DFT results

compound & symmetry & case & method & remark & result \\
\hline
Cu$_{4}$WO$_{5}$ & Cmc2$_{1}$ & - & DFT (r2SCAN) & - & net magnetization 0.0 Bohr magnetons per atom \\
SrGa$_{2}$Sn$_{3}$ & Cmcm & - & DFT (r2SCAN) & - & calculated density 5.62 g/cm³; formation energy ΔE$_{cp}$ relative to the most competing phases 91 meV per atom; cohesive energy per atom 3.14 eV per atom; density of states at the Fermi energy 0.17 per eV per atom \\
Sc$_{6}$Ga$_{2}$B & Fm$\bar{3}$m & - & DFT (r2SCAN) & - & volume per atom 20 Å^3/atom \\
In$_{2}$RuO$_{6}$ & P321 & - & DFT (r2SCAN) & - & formation energy per atom -1.4 eV per atom \\
Na$_{2}$MgPb & P4/nmm & - & DFT (r2SCAN) & - & net magnetization 0.0 Bohr magnetons per atom \\
Ge$_{5}$C$_{2}$F$_{2}$ & Cmcm & - & r2SCAN+rVV10 & - & net magnetization 0.0 Bohr magnetons per atom \\
lithium metaborate (LiBO$_{2}$) & Cc & - & G0W0 from r2SCAN & - & calculated G0W0+SOC direct band gap 12.05 eV; calculated E$_{g}$,dir − E$_{g}$ (G0W0+SOC) 0.28 eV \\
Pd$_{6}$GeSb$_{2}$ & P$\bar{6}$2m & - & DFT (r2SCAN) & - & net magnetization 0.0 Bohr magnetons per atom \\
ZrTc & Pm$\bar{3}$m & (111) surface plane & DFT (r2SCAN) & - & electron work function 3.8 eV \\
SrFeAsO & Imm2 & - & PET-OMat, harmonic, on a structure that the potential relaxed and DFT didn't & - & lowest zone-center optical phonon frequency (MLIP, imaginary shown as negative) 30 cm^-1; MLIP highest zone-center phonon frequency without the non-analytical correction 608 cm^-1; lowest phonon frequency at cell-doubling wavevectors from a machine-learning potential (negative if imaginary) 15 cm^-1; largest imaginary phonon frequency from a machine-learning potential (given as negative, 0 if none) 0 cm^-1; maximum phonon frequency (machine-learning potential) 622 cm^-1; first moment of the normalised phonon DOS from a machine-learned potential 211 cm^-1 \\
Pt$_{3}$AgO & P2/m & - & DFT (r2SCAN) & the magnetic order is undecided & net magnetization 0.1 Bohr magnetons per atom \\
Au$_{2}$SbI & C2/m & - & r2SCAN+rVV10 & - & formation energy per atom -0.1 eV per atom \\
Sr6Ni3O11 & Immm & - & DFT (r2SCAN) & - & volume per atom 13 Å^3/atom \\
Hf$_{2}$SiN$_{4}$ & P2$_{1}$/c & - & DFT (r2SCAN) & - & net magnetization 0.0 Bohr magnetons per atom \\
Bi$_{2}$ZnZrO$_{6}$ & P$\bar{3}$m1 & - & r2SCAN+rVV10 & - & calculated minimum direct band gap 3.57 eV \\
LiMgTi$_{4}$V$_{2}$N$_{8}$ & C222 & - & DFT-PBEsol & - & volume per atom 9 Å^3/atom \\
HgS2 & P-421m & - & r2SCAN+rVV10 & - & calculated density 6.53 g/cm³; cohesive energy per atom 2.36 eV per atom \\
VCrCo$_{2}$Si$_{2}$ & Pmn2$_{1}$ & - & DFT (r2SCAN) & - & volume per atom 12 Å^3/atom \\
InZr$_{3}$N$_{5}$ & Cmcm & - & r2SCAN+rVV10 & - & volume per atom 12 Å^3/atom \\
MnRhGa & P3m1 & - & DFT (r2SCAN) & - & bulk elastic modulus 158 GPa \\
FeScGaAlN$_{4}$ & P$\bar{3}$m1 & - & DFT (r2SCAN) & - & calculated density 4.74 g/cm³; formation energy ΔE$_{cp}$ relative to the most competing phases 114 meV per atom; cohesive energy per atom 5.32 eV per atom; density of states at the Fermi energy 0.20 per eV per atom \\
MgTi3C2N2 & R-3m & (01-18) surface & DFT (r2SCAN) & - & electron work function 4.0 eV \\
V2Pd5Cu & Cmmm & - & DFT (r2SCAN) & - & volume per atom 14 Å^3/atom \\
ScTa3N6 & Ia-3 & (111) surface & DFT (r2SCAN) & - & surface energy 1.3 J/m2 \\
LiMgRhH$_{6}$ & F$\bar{4}$3m & - & DFT (r2SCAN) & - & formation energy per atom -0.4 eV per atom \\
Li$_{6}$ZnV$_{3}$O$_{3}$H$_{6}$F$_{23}$ & R3 & - & hybrid DFT (HSE06) & - & net magnetization 0.0 Bohr magnetons per atom \\
Cu$_{2}$SnPS$_{4}$F & P2$_{1}$ & - & r2SCAN+rVV10 & - & formation energy per atom -0.7 eV per atom \\
Fr$_{3}$OI & Pm$\bar{3}$m & (110) surface plane & DFT (r2SCAN) & - & surface energy 0.1 J/m2 \\
Nb$_{4}$V$_{3}$Mn$_{11}$ & P4/mmm & - & DFT (r2SCAN) & - & calculated density 6.98 g/cm³; cohesive energy per atom 4.25 eV per atom; density of states at the Fermi energy 0.47 per eV per atom \\
Ag$_{2}$Ir$_{2}$O$_{5}$ & Cm & - & DFT (r2SCAN) & - & formation energy per atom -0.7 eV per atom \\
InGeTe & R$\bar{3}$m & - & optB86b-vdW & - & calculated density 5.54 g/cm³; formation energy ΔE$_{cp}$ relative to the most competing phases 33 meV per atom; density of states at the Fermi energy 0.03 per eV per atom \\
VSbS$_{3}$ & Pnma & - & r2SCAN+rVV10 & - & net magnetization 0.4 Bohr magnetons per atom \\